Simulation summary

- H₂PO₄⁻-induced splitting of the Si–N bond of the water-solvated silicon nitride cluster Si(NH₂)F₂-N(SiH₃)₂, 3 additional explicit H₂O, etchant at 1 mol L⁻¹, associative reaction path: ωB97M-V/C-PCM//B3LYP-D4 (remark: this method missed its lab check; in ωB97M-V/SMD it lies below a neighboring minimum, so is no barrier from that side) free energy of the H-transfer transition state TS4 relative to the isolated reactants at 25 °C -41.4 kJ mol⁻¹
- aqueous Si–N hydrolysis of the Si(NH₂)₂(OH)-NHSiH₃ cluster model of SiN_x with water as the attacking species, +4 explicit H2O, pure H2O, associative: ωB97M-V/SMD//B3LYP-D4 (remark: this method missed its lab check; in ωB97M-V/SMD it lies below a neighboring minimum, so is no barrier from that side) free energy of the H-transfer transition state TS4 relative to the isolated reactants at 25 °C 27.8 kJ mol⁻¹
- Si–Si bond cleavage in the silicon cluster model SiH₂(OH)-SiH₃ by HF₂⁻ in the presence of NH₄⁺ in aqueous solution, with 3 extra water molecules treated explicitly, 1 mol L⁻¹ preassembled etchant, via an associative pathway: PBE0-D3(BJ)/SMD//B3LYP-D4 (remark: this method missed its lab check; in ωB97M-V/SMD it lies below a neighboring minimum, so is no barrier from that side) free energy of the H-transfer transition state TS4 relative to the isolated reactants at 25 °C 50.8 kJ mol⁻¹
- HF₂⁻-induced splitting of the Si–N bond of the water-solvated silicon nitride cluster SiF₃-NHSiH₃, 6 additional explicit H₂O, etchant at 1 mol L⁻¹, associative reaction path: ωB97M-V/C-PCM//B3LYP-D4 (remark: this method missed its lab check) G(TS4) − G(separated reactants) for Si–F bond formation at 25 °C 17.6 kJ mol⁻¹, ΔG_IM4 relative to the sum of the isolated reactants (adduct, T = 25 °C) -45.5 kJ mol⁻¹, Gibbs energy of TS-5 relative to the free reactants, Si-N breaks and H transfer, at 25 °C -19.2 kJ mol⁻¹, G_rel of the product complex (25 °C, reference: infinitely separated reactants) -48.5 kJ mol⁻¹
- the aqueous cleavage of the Si-N bond of Si(NH2)2F-N(SiH3)2 (a cluster model of silicon nitride) by H2PO4⁻, 3 further explicit waters, etchant at 1 mol/L, associative path: r²SCAN-D4/SMD//B3LYP-D4 (remark: this method missed its lab check; in ωB97M-V/SMD it lies below a neighboring minimum, so is no barrier from that side) free energy of the H-transfer transition state TS4 relative to the isolated reactants at 25 °C -39.4 kJ mol⁻¹
- Si–P bond cleavage of the SiF₃–PH₂ cluster (P-doped Si model) by HF₂⁻ in water, 3 additional explicit H₂O, etchant at 1 mol L⁻¹, associative reaction path: PBE0-D3(BJ)/SMD//B3LYP-D4 (remark: this method missed its lab check; in ωB97M-V/SMD it lies below a neighboring minimum, so is no barrier from that side) Gibbs free energy of the fourth transition state (Si-P bond cleavage) relative to the separated reactants at 25 °C -86.5 kJ mol⁻¹
- rupture of the silicon–oxygen bond of SiF₃–OB(OH)₂, a molecular model of borosilicate glass, through H₃O⁺-mediated acid hydrolysis in water, 3 additional explicit H₂O, etchant at 1 mol L⁻¹, associative reaction path: ωB97M-V/C-PCM//B3LYP-D4 (remark: this method missed its lab check; probably too high, as the hydronium must stay beside the bond) Gibbs free energy of the fourth transition state (Si-O bond cleavage) relative to the separated reactants at 25 °C 70.7 kJ mol⁻¹
- Si–N bond-breaking reaction between H₃PO₄ and Si(NH₂)₂(OH)-NHSiH₃ (silicon nitride in the cluster approximation) under aqueous conditions, 4 additional explicit H₂O, etchant at 1 mol L⁻¹, associative reaction path: r²SCAN-D4/SMD//B3LYP-D4 (remark: this method missed its lab check; in ωB97M-V/SMD it lies below a neighboring minimum, so is no barrier from that side) free energy of the H-transfer transition state TS4 relative to the isolated reactants at 25 °C -50.8 kJ mol⁻¹